Calculated properties

Task: estimate the r2SCAN+SOC result for Pb substituting for Nb in NbB2 (P-3m1) (1 in 18).
Answer: density of states within about 0.4 eV of the Fermi level 0.333 states/eV per atom

Task: estimate the vdW-DF2 result for a neutral vacancy on the Te sublattice (VTe) (site 1 of 2) in Sc6Te3SeS2 (C2/m, No. 12) (relative to the pure elements, supercell of 36 atoms) (remark: doubtful: it includes the strain energy of another functional's geometry).
Answer: defect formation energy 2.7 eV

Q: What does DFT (PBEsol) give for a substitutional Cu impurity at the Zn site (CuZn) (site 2 of 2) in Ti12AgZn3 (P4/mmm, No. 123) (1 in every 6 substituted)?
A: The substitution energy is 0.6 eV.

Task: estimate the EAM (force field) result for Ti3WCo2 (P4/mmm).
Answer: shear modulus (Hill average) 54.88 GPa, Young's modulus (Hill average) 147.0 GPa, elastic constant C11 191.8 GPa, elastic constant C12 130.7 GPa, elastic constant C13 137.2 GPa and elastic constant C33 176.0 GPa

Task: estimate the r2SCAN meta-GGA result for a substitutional Sc impurity at the Sr site (ScSr) in SrCa3Mg (Pm-3m, No. 221) (1 in every 6 substituted).
Answer: density of states within about 0.4 eV of the Fermi level 1.014 states/eV per atom

Task: estimate the HSE06+D3(BJ) result for a sheet of ZrNb2Te6 (C2/m) (1 layer) (remark: doubtful: it includes the strain energy of another functional's geometry).
Answer: energy of formation -0.4 eV per atom

Task: estimate the TPSS result for Cr4BC (I422) (remark: doubtful: it includes the strain energy of another functional's geometry).
Answer: energy of mixing from Cr2B and Cr2C in the I4/mcm structure -0.697 meV/atom

Q: What does DFT (PBEsol) give for a CoPt3Ni2(010) slab (Cmmm, No. 65) (slab thickness = 17.0 Å)?
A: The net moment is 0.7 μB per atom.

Q: What does DFT (PBEsol) give for Co2In3 (P-3m1, No. 164)?
A: The density of states within about 0.4 eV of the Fermi level is 1.005 states/eV per atom, the spin polarisation near the Fermi level is -25.30 % and the largest spin moment on one atom is 0.356 μB.

Task: estimate the r2SCAN meta-GGA result for a MnFeNiGa(110) slab (F-43m, No. 216) (slab thickness = 4.0 Å) (remark: doubtful: it includes the strain energy of another functional's geometry).
Answer: surface energy 1.6 J/m²

Q: What does r2SCAN meta-GGA give for a substitutional As impurity at the P site (AsP) in Pd2SnP (Pnma, No. 62) (1 in every 8 substituted)?
A: The substitution energy is 0.1 eV.

Q: What does BEEF-vdW give for a Ti2Mo3(11-20) slab (R-3m, No. 166) (slab thickness = 6.6 Å)?
A: The density of states within about 0.2 eV of the Fermi level is 1.175 states/eV per atom.